Q: What does r²SCAN+U give for FeLaSrO4 in I4mm?
A: The maximum magnetic moment on an individual atom is 3.86 μ_B, the magnetic polarization J is 0.00 T and the lowest energy among non-FM spin configurations, referenced to FM is -228 meV per magnetic atom.
In the lab, FeLaSrO4 (K2NiF4 type, I4/mmm) shows an ordered moment of 4.96 μB (single crystal, for Fe).

Task: estimate the r2SCAN result for Ca3Ni3Pt2O12 in C2/m.
Answer: atomic volume 12.8 Å³ per atom

Task: estimate the r²SCAN+D4 result for S2F4O2 in Cmm2.
Answer: magnetic moment 0.00 Bohr magnetons per atom

Q: What does r2SCAN give for sodium pyrosulphate in C2?
A: The high-frequency dielectric constant ε∞ (r2SCAN) is 2.19.

Task: estimate the r²SCAN+rVV10 result for Lu2SrO2F4 in P-3m1.
Answer: decomposition energy ΔEd (compound minus competing phases) 45 meV atom⁻¹

Q: What does HSE06 give for CsGaC2N4 in I4/mcm?
A: The calculated lowest direct bandgap is 4.60 eV.

Task: estimate the r2SCAN result for SnGaNiCa6 in Immm.
Answer: atomic volume 29.4 Å³ per atom

Q: What does PBE give for NiMgLa2O6 in R-3?
A: The theoretical density is 6.47 g/cc and the energy of cohesion is 5.86 eV atom⁻¹.